DFT results

At the r2SCAN+D4 level, AuInSeTe (space group P1, no. 1) (remark: doubtful) shows a direction-averaged optical dielectric constant of 8.856 and an orientationally averaged refractive index in the long-wavelength limit of 2.976. At the DFT-r2SCAN level, HgCd3O4 (space group Pmmm) (+1.5% uniaxial strain along [010]) shows a longest center-to-vertex distance in the Hg coordination polyhedron of 2.420 angstrom and an average Poisson strain of -0.546 %. At the DFT-r2SCAN level, AsAu₄BiIn₂ (space group I4/mmm, no. 139) shows a bulk modulus of 81 GPa. According to DFT-HSE06, AgCaPd₂Zn₂ (space group P3̄m1, no. 164) has an enthalpy of formation of -0.52 eV atom⁻¹. At the DFT-r2SCAN level, Ag₂BrCl₅Pb₂ (space group Cm, no. 8) shows a calculated energy gap of 2.89 eV. At the DFT-PBEsol level, HfO₈Si₂Th (space group I4̄m2, no. 119) shows a cell volume per atom of 12.0 Å³/atom. According to DFT (LDA), BaYZn (space group P4/mmm, no. 123) has a DOS within ~0.2 eV of EF of 1.142 states/eV per atom. At the r2SCAN+D3(BJ)-ATM level, Bi₄O₇ (space group P1̄, no. 2) shows an enthalpy of formation of -1.23 eV atom⁻¹. According to sX-LDA, ZrSn2S3Se3 (space group P3m1) has a cell volume per atom of 23.7 Å³/atom. At the DFT (LDA) level, AlB2-type ErSi₂ (remark: not the ground state) shows a DOS within ~0.2 eV of EF of 5.021 states/eV per atom, an avg. Fermi velocity vF of 0.450 10⁵ m/s, a spin polarization ratio near the Fermi energy of -94.00 % and a max. atomic spin moment ms of 2.332 μB. According to HSE06+D3(BJ), STe₅Zn₆ (space group Cm, no. 8) (+1% equibiaxial strain in (001)) (remark: without LO-TO splitting) has a top zone-centre optical mode of 284 cm-1. According to DFT-r2SCAN, CuNi₂PdSc₄ (space group R3̄m, no. 166) (+4.5% shear deformation between [0001] and [11̄00]) has an avg. NN distance rNN of 2.749 angstrom, a shortest bond length from Cu to its first coordination sphere of 2.750 angstrom and a longest center-to-vertex distance in the Cu coordination polyhedron of 2.800 angstrom. According to WC, CCuNTe (space group R3m, no. 160) has a cell volume per atom of 23.6 Å³/atom. At the DFT (LDA) level, BiF₆Ga (space group R3̄, no. 148) (+1% equibiaxial strain in (112̄0)) shows a calculated minimum vertical band gap of 4.883 eV. According to r2SCAN+D3(BJ), Sr2SCl2 (space group P-3m1) (remark: doubtful: it relaxed to a cell whose proportions differ from the given one's by over 8%) has a direction-averaged hole mass mh (harmonic mean) of 1.307 m_e. According to MACE-MPA-0 (machine-learned potential), Mn₂Pb₂S₃Te (space group Pm, no. 6) (remark: not the ground state) has a bulk modulus of 35 GPa. According to DFT-PBEsol, S₂SeTe₃Zn₆ (space group P1, no. 1) has a highest Gamma-point phonon wavenumber of the calculated cell of 303.9 cm-1, a ΔH_mix relative to Zn₃SSe₂ (Cc) and Zn₃STe₂ (Cc) of 6.984 meV per atom and a direction-averaged hole mass mh (harmonic mean) of 0.254 m_e. According to DFT (LDA), Ag₂HgI₄ (space group I4̄2m, no. 121) (remark: doubtful: it includes the strain energy of another functional's geometry) has an enthalpy of formation of -0.47 eV atom⁻¹. At the DFT-r2SCAN level, ordered Sn₀.₁₂₅Si₀.₈₇₅ (space group I4̄2m, no. 121) shows a min. optical phonon freq. at Γ (imag. as negative) of 117.5 cm-1, an orientation-averaged phonon thermal conductivity at 300 K of 42.29 W/(m·K), a κL perpendicular to c at 300 K of 44.44 W/(m·K), a c-axis lattice thermal conductivity at 300 K of 37.99 W/(m·K) and an average lattice thermal conductivity of the isotopically pure crystal at 300 K of 46.26 W/(m·K). According to DFT-PBEsol, AgLa₂LiO₂Se₂ (space group P4̄m2, no. 115) has a second-order elastic constant C13 of 47.65 GPa, a second-order elastic constant C33 of 88.15 GPa, a second-order elastic constant C44 of 34.30 GPa, a ν (Hill average) of 0.275, a speed of sound (longitudinal, polycrystalline) of 4.353 km/s and a polycrystalline transverse sound velocity of 2.427 km/s. At the PET-OMat-S (machine-learned potential) level, Al₂MoNi₃ (space group P4/mmm, no. 123) shows a Voigt–Reuss–Hill shear modulus of 62.17 GPa, a polycrystalline Young's modulus (Hill) of 167.2 GPa, a second-order elastic constant C11 of 240.2 GPa, a second-order elastic constant C12 of 132.8 GPa, a second-order elastic constant C13 of 169.9 GPa and a second-order elastic constant C33 of 188.3 GPa. At the DFT-PBEsol level, HfZr3CN2 (space group Imm2) (on the lattice of HfNb3CN2) shows a λe-ph of 0.776 and a conduction-electron mean free path at 300 K of 3.133 nm. At the DFT-PBEsol level, AlGaIn₂Se₄ (space group C2, no. 5) (keeping the In₂AlGaS₄ lattice) shows an avg. NN distance rNN of 2.547 angstrom and a Se-site bond length averaged over the 2 nearest neighbours of 2.403 angstrom. According to DFT (LDA), As₂Ir₂Zr (space group I4/mmm, no. 139) (keeping the ZrCo₂As₂ lattice) has a calculated energy gap of 0.00 eV. At the DFT-PBEsol level, AgAs₂In₃Se₂ (space group P4̄m2, no. 115) shows a second-order elastic constant C44 of 24.44 GPa, a ν (Hill average) of 0.344, a speed of sound (longitudinal, polycrystalline) of 3.753 km/s, a polycrystalline transverse sound velocity of 1.832 km/s and an elastic Debye temperature θD of 202.3 K. At the DFT-r2SCAN level, AlAsInP (space group Pmm2, no. 25) (+2% equibiaxial strain in (001)) shows a strain energy Es of 6.137 meV per atom and a direction-averaged in-plane stress σip (positive for tension) of 2.008 GPa. At the DFT-PBEsol level, Li₃NbSe₂Te₂ (space group Cmm2, no. 35) shows a direction-averaged hole mass mh (harmonic mean) of 1.123 m_e, a Voigt–Reuss–Hill shear modulus of 4.32 GPa, a polycrystalline Young's modulus (Hill) of 11.19 GPa, a ν (Hill average) of 0.296 and a speed of sound (longitudinal, polycrystalline) of 2.086 km/s. At the evGW0@PBEsol level, I₆InSeTl (space group I4̄, no. 82) shows a calculated energy gap of 2.03 eV. At the DFT (LDA) level, TiIr2Ga (space group Fm-3m) shows a DOS within ~0.2 eV of EF of 1.328 states/eV per atom and an avg. Fermi velocity vF of 1.828 10⁵ m/s. At the DFT-r2SCAN level, LaWN3 (space group Cmcm) (remark: doubtful) shows a direction-averaged hole mass mh (harmonic mean) of 1.226 m_e. According to PBEsol+U, Al₂Se₄Zn (space group P4̄2m, no. 111) ([110] axis strained uniaxially by +1.5%) has a static dielectric constant κ of 9.5. According to DFT-r2SCAN, CdHg₂Te₅Zn₂ (space group R3m, no. 160) (remark: without LO-TO splitting) has a top zone-centre optical mode of 186 cm-1.